Simulation summary

- Fr2LiCr3F12 (R-3m): r²SCAN+U average spin moment m_s per Cr site including the moments it induces 3 Bohr magnetons
- Co2PdTe3 (P21/m, monoclinic): HSE06 theoretical band-gap energy 0.00 eV
- Rb2TiF8 (C2/m, monoclinic): r²SCAN+SOC SOC-induced valence-band spin splitting 0.00 meV, k-linear spin-splitting coefficient of the valence band 0.00 eV Å, conduction band spin-splitting energy 0.00 meV, conduction-band spin-splitting coefficient α 0.00 eV Å
- Ca2MgPd4Ga3 (P-4m2, tetragonal): r2SCAN occupation n_4d per Pd atom 9.4, DOS-weighted average of E − E_F over occupied Pd 4d states -3.47 eV, occupation n_4s per Ga atom 1.4, DOS-weighted average of E − E_F over occupied Ga 4s states -6.54 eV, occupation n_4p per Ga atom 2.5, DOS-weighted average of E − E_F over occupied Ga 4p states -2.80 eV
- weberite Na2CuGaF7: HSE06 maximum absolute local magnetic moment on Cu (atomic-sphere integration) 0.83 Bohr magnetons
- TlTcF6 (R-3m): r2SCAN shortest Tc–F distance 1.88 Å, shortest Tl–F distance 2.93 Å
- Ho5Bi3 (Pnma, orthorhombic): r²SCAN+rVV10 shortest Ho–Bi distance 3.03 Å
- La4Ru2Rh (Fdd2): r2SCAN DOS at the Fermi level 0.74 per eV per atom
- Cs2Er2NpSe6 (C2/m): HSE06 (remark: 4f levels left out) theoretical lowest direct bandgap 2.55 eV
- Mg(H2PO4)2·2H2O (P21/c, monoclinic): r²SCAN+rVV10 shifted to the HSE06 gap static refractive index n(0) 1.54, high-frequency dielectric constant 2.36, n(589 nm) 1.54, long-wavelength Δn 0.042, refractive-index anisotropy at 589 nm 0.042, Abbe's number 94
- Sr2NiTaO6 (I4/m): HSE06 theoretical lowest direct bandgap 1.54 eV
- Na2Cu3(SeO3)4·4H2O (P21/c): r2SCAN shortest H–O distance 0.98 Å, shortest Se–O distance 1.68 Å, shortest Cu–O distance 1.94 Å, shortest Na–O distance 2.34 Å